Calculated properties

formula, space group, case, method, remark, result
monoclinic HfO2, P21/c, "interstitial Ni, net spin 0 μB at charge 0 and 1 μB at charge -1", r²SCAN, one charge is never the lowest (negative U); one charge would lose its carrier to a band; such values missed their lab check, "E_rel (q = 0, from the q = -1 geometry) 1.06 eV; Huang–Rhys factor S for relaxation in charge state 0 from the geometry of charge state -1 26; effective phonon energy ħΩ in charge state 0, along the 0/-1 configuration coordinate 34 meV; effective phonon energy ħΩ in charge state -1, along the 0/-1 configuration coordinate 25 meV"
6.25 cat.% La-doped tetragonal (P42/nmc) HfO2 with charge-compensating vacancies on 1.56% of the oxygen sites and the dopants filling consecutive cation planes perpendicular to the c axis of the polar phase, -, "Hf30La2O63 supercell, cell shape and volume relaxed to zero stress", HSE, "not checked against measurements; the tetragonal cell is distorted, and is tetragonal only on average", ⟨ε∞⟩ 4.42
gaseous Cl2, -, name: chlorine, binary-encounter-Bethe (BEB) theory on G0W0 levels//ωB97X-D3(BJ), not checked against measurements, total EI cross section (12 eV) 0.0845 Å²; total EI cross section (15 eV) 0.760 Å²; total EI cross section (20 eV) 2.41 Å²; total EI cross section (30 eV) 4.63 Å²; total EI cross section (50 eV) 6.42 Å²; total EI cross section (70 eV) 6.73 Å²
α-Al2O3, -, "Si-for-Al substitution adjacent to the H interstitial (Si_{Al}–H_{i}), total magnetization (μB): 1 for q = +1, 0 for q = 0, metastable minimum for q = 0", r²SCAN, one charge is never the lowest (negative U); this method missed its lab check, charge-state transition level (+1/0) referenced to the VBM 3.75 eV; charge-state transition level (+1/0) under the CBM 3.40 eV
gaseous Te(NH2)(NEt2), -, name: amido(diethylamido)tellurium, r²SCAN-D4//ωB97X-D3(BJ), not checked against measurements, vertical ionisation energy (VIE) 7.63 eV; EA (adiabatic) 0.60 eV; VDE of the anion 1.63 eV
SiO2 film on the GaN(1-100) substrate, -, Si atom (bonded to 3 O at 1.65 to 1.67 Å and 1 Si at 2.44 Å; 1.3 Å from the defect's centre; 5.7 Å into the amorphous SiO2 from the interface) at an O vacancy (charge 0; 5.5 Å into the amorphous SiO2 from the interface) in a stack, r²SCAN ΔSCF on HSE06 geometries, atoms' shifts narrowly missed their lab check; one small model of the interface; the frozen core made Si's shifts 12% too large in test molecules, XPS binding-energy shift of Si 2p from the same atom's defect-free value -0.56 eV
"AlCl dissociation (AlCl* → Al* + Cl*) on RhAl(110), Al/Rh terminated, at an O precoverage of 8.9 per nm²", -, in-plane cell area 1.01 nm², rev-vdW-DF2, "this method missed its lab check on clean surfaces' barriers; the saddle has no imaginary mode on a rigid slab; the surface itself rearranges; the layer rearranges into a higher form than its reference, and a lower one may exist; may include a further rebuilding of the surface; any barrier to entering the layer is left out", apparent activation energy relative to the gas-phase reactant -3.06 eV
"hydroxylated β-Ga2O3(010) (5.8 terminal OH/nm², 5.8 bridging OH/nm²)", -, "surface O atom (bonded to 2 Ga, and to Ga of the adsorbate; 1.7 Å below the adsorbate-free surface's top heavy atom) beside the adsorbed product of the step O-GaEt2* + O3 → O-GaEt(CH2CH2-OOOH)* (earlier: GaEt3 binds at O-H and loses Et as C2H6), surface coverage 0.73 nm⁻²", PBEsol ΔSCF on r²SCAN+rVV10 geometries, "its lab check passed, but had no case like this; the product may have lower forms", "O 1s core ionization energy (relative to the vacuum level of the surface with no adsorbate, calibrated using one experimental peak) 535.90 eV; oxygen 1s core-electron binding energy shift (ΔCEBE) from the same level in the substrate 0.13 eV"
gas-phase ligand exchange VOCl3 + Al(N(CH3)2)3 → VO(N(CH3)2)Cl2 + Al(N(CH3)2)2Cl, -, -, PW6B95-D3(BJ) on a saddle from the learned potential OrbMol-v2, not checked against measurements; DFT didn't confirm this saddle, "TS electronic energy relative to the isolated reactants (singlet surface, step 2 of 2) -125.2 kJ mol⁻¹"
Ni_4/CH3–Si(111) (one CH3 on each top-layer Si atom), -, "lowest-lying isomer found, unreacted with the support", r²SCAN+rVV10, this method missed its lab check; an atom lies within the surface; the lowest form lies wholly beneath the top layer; the flat form isn't level, per-atom dissociation energy of the supported cluster into isolated adatoms 0.27 eV; energy per atom above the bulk-metal reference 0.53 eV; reaction energy for dissociation into adsorbed fragments of 2 and 2 atoms 1.04 eV
single Sc atom on freestanding monolayer 1H-WSe2 with one W and three adjacent Se atoms removed from the upper face, -, "in its adsorbed configuration, reached from the upper face", r²SCAN+rVV10, this method missed its lab check, atom height above the monolayer mid-plane 0.48 Å
clean TiN(100), -, "C atom (in C5H5; bonded to H and 2 C; C-C 1.41 Å) of reacted NiCp2 (split into C5H5Ni (on N) and C5H5 (on Ti)), surface coverage 0.86 nm⁻²", r²SCAN+rVV10, other products may be lower, length of the C–H bond 1.08 Å; height above the topmost non-hydrogen atom of the adsorbate-free surface 2.5 Å
antimonselite (Sb2Se3), -, O interstitial (O_{i}), r²SCAN+rVV10, -, "net atomic charge of O from Bader analysis, defect charge state +2 -1.13 e; net atomic charge of O from Bader analysis, defect charge state 0 -1.11 e; net atomic charge of O from Bader analysis, defect charge state -2 -1.28 e"
non-crystalline Y2O3, -, "one N2 molecule, at rest in the lowest-energy site of one cell, centered 1.41 Å from the nearest atom of the pristine glass, shortest contact N–O 2.51 Å", r²SCAN+rVV10, a learned potential made the glass; bonds of the glass change; counted from a lower form of the glass, q_Bader(molecule) -0.22 e; molecular bond length 1.121 Å; greatest distance moved by any atom of the glass 2.35 Å; strain energy of the glass network 0.19 eV
H_O (one H on an O site) in amorphous In-Sn-Zn oxide with In:Sn:Zn = 4:1:1, -, -, HSE06 (relaxed in HSE06), a learned potential made the glass; not checked against measurements; in r2SCAN it would probably ionise first at some sites, "standard deviation of the easiest single hop's barrier height over sites, for H hopping from metal to metal in charge state +1 0.67 eV; standard deviation among sites of the lowest single-hop barrier for hydrogen hopping from a metal to a hydroxyl, charge state +1 0.36 eV"
amorphous In-Ga-Zn-O (In:Ga:Zn = 1:2:1), -, "O atom (bonded to 1 In, 1 Ga and 2 Zn; 3.59 Å from the defect) at an O vacancy holding two H (charge +2; as one H on metal and a hydroxyl; the missing O was bonded to 1 In, 1 Ga and 1 Zn; nearest metals Zn at 1.9 Å, Ga at 2.1 Å, In at 2.9 Å, Ga at 3.3 Å and Ga at 3.3 Å)", HSE06 on r²SCAN geometries, such values missed their lab check; a learned potential made the glass, ¹⁷O quadrupolar coupling constant C_Q 2.07 MHz